amorphous HfO2 with 6.7 OH per nm², reaction O-H* + Y(MeCp)3 → O-Y(MeCp)2* + MeCpH (Y(MeCp)3 = tris(methylcyclopentadienyl)yttrium), 1.19 nm² cell, gas at 10 Pa
functional: transition-state theory on ωB97M-V//r2SCAN+rVV10
remark: r2SCAN+rVV10 missed its lab check on sticking probabilities; a lower path may exist; crowded by its periodic images; one patch of a glass that a learned potential made
kB T² d ln k/dT for the reaction from the adsorbed state at 250 °C: 0.80 eV
log10 of the forward rate constant from the adsorbed state (s⁻¹) at 250 °C: 4.9

pristine TiN(100), tricarbonyl(cycloheptatriene)molybdenum adsorbed on a full inhibitor layer of bis(dimethylamino)dimethylsilane (bound by SiMe2(NMe2)2 → SiC4H12N* + C2H6N*; 1.1 per nm²), less one molecule per cell,, slab cell with a surface area of 1.78 nm²
functional: optB88-vdW//r2SCAN+rVV10
remark: not checked against measurements
adsorption energy for molecular (undissociated) adsorption, negative if favourable: -1.92 eV

(101) surface of α-cristobalite SiO2 with 4.9 single Si-OH groups per nm², reaction O-H* + Ru(PhEt)(Et-chd) → O-Ru(Et-chd)(PhEt·H)* (Ru(PhEt)(Et-chd) = (1-ethyl-1,4-cyclohexadiene)(ethylbenzene)ruthenium), slab cell with a surface area of 1.63 nm²
functional: rev-vdW-DF2//r2SCAN+rVV10
remark: r2SCAN+rVV10 missed its lab check on barriers; a lower path may exist
activation barrier from the adsorbed state: 1.77 eV
apparent barrier (transition state vs. separated reactants): 0.93 eV

bare Ru(0001), reaction MoO2(acac)2 → MoO(acac)2* + O* (MoO2(acac)2 = bis(acetylacetonato)dioxomolybdenum), 1.57 nm² cell, gas at 10 Pa
functional: transition-state theory on rev-vdW-DF2//r2SCAN+rVV10
remark: this method missed its lab check on sticking probabilities; a bond of the adsorbed molecule is much longer than in the gas; an unconfirmed saddle; other bonds change too; the product can fall back, so it assumes a further step that takes 1 s; with estimated vibrations
log10 of the net rate per site in s⁻¹ at 150 °C, for this reaction in the absence of competing ones: 1.6
log10 of the net rate per site in s⁻¹ at 250 °C, for this reaction in the absence of competing ones: 1.3
log10 of the net rate per site in s⁻¹ at 350 °C, for this reaction in the absence of competing ones: 1.1
log10 of the net rate per site in s⁻¹ at 450 °C, for this reaction in the absence of competing ones: 1.0

clean W(110) surface, reaction CH3S* → CH3* + S* at a full inhibitor layer of methanethiol (bound by MeSH → CH3S* + ½ H2; 8.1 per nm²), slab cell with a surface area of 1.48 nm²
functional: transition-state theory on optB88-vdW//r2SCAN+rVV10
remark: r2SCAN+rVV10 missed its lab check on layers' densities and losses; a higher saddle may lie on the way; other bonds change too; the product can fall back, so it assumes a further step that takes 1 s; the products may lie far above their lowest places; with estimated vibrations
log10 of the net rate per site in s⁻¹ at 150 °C, for this reaction in the absence of competing ones: -2.3
log10 of the net rate per site in s⁻¹ at 250 °C, for this reaction in the absence of competing ones: -1.9
log10 of the net rate per site in s⁻¹ at 350 °C, for this reaction in the absence of competing ones: -1.7
log10 of the net rate per site in s⁻¹ at 450 °C, for this reaction in the absence of competing ones: -1.5